Calculated properties

According to DFT-r2SCAN, the neutral scandium vacancy (V_Sc) (site 2 of 4) in Sc5Al3N8 (space group No. 10) (periodic cell with 32 atoms) (remark: doubtful: the moment doesn't fit the electron count, so bands are partly filled on this k-mesh) has a net spin magnetic moment per cell of 0.549 Bohr magnetons and a maximum site-projected spin moment of 0.144 Bohr magnetons.
At the optPBE-vdW level, chlorine at the oxygen position (Cl_O) (5-fold site) in Na2AuCoO4 (space group No. 38) (1 out of 16) (remark: not the ground state) shows a net spin magnetic moment per cell of 7 Bohr magnetons and a maximum site-projected spin moment of 1.504 Bohr magnetons.